Calculated properties

PbMn₂Cl₆ (P3̄1m), (112̄0) facet, 6.4 Å film by r²SCAN => average nearest-neighbor distance 2.456 Å, film thickness t from the outermost nuclear positions 5.374 Å, separation of the closest pair of atoms 2.385 Å
Ca₂Cu₂Sn (C2/c) by MACE-MPA-0 (machine-learned potential) => average volume per atom 22.4 A^3/atom